Computed values

We ran PET-OMat-S (machine-learned potential) on MgCdSn2P4 [I-4] and found that its single-crystal elastic constant C44 is 40.19 GPa, its νH is 0.276, its longitudinal sound speed in the polycrystalline material is 4.856 km/s, its isotropic aggregate VS is 2.701 km/s and its Debye temperature from elastic constants is 302.9 K.